MgZn2In2O6 (R3m) (+2% biaxial strain in the (11-20) plane, other dimensions held) was studied in DFT (PBEsol) (remark: doubtful), where its static dielectric constant equals 14.1.

Within DFT (PBEsol), GeHf₂C₃ (P3m1) (remark: doubtful) is found to have a static dielectric constant of 19.8.

Fr₂K₂OCl₂ (I4/mmm) was studied in r²SCAN+D3(BJ)-ATM, where its static dielectric constant equals 8.0.

LaAgOSe (P4/nmm) was studied in DFT (r2SCAN), where its static dielectric constant equals 21.8.

Within DFT (PBEsol), Ba₄Li₃AgP₄ (Imm2) (remark: doubtful) is found to have a static dielectric constant of 28.0.

GaAlS₃ (Cc) (+1.5% strain along [001], no Poisson relaxation) was studied in DFT (r2SCAN), where its static dielectric constant equals 8.5.

NbSbO₅ (P4/n) was studied in DFT (PBEsol), where its static dielectric constant equals 20.7.

Within DFT (r2SCAN), NaCdIrH₆ (F4̄3m) is found to have a static dielectric constant of 19.6.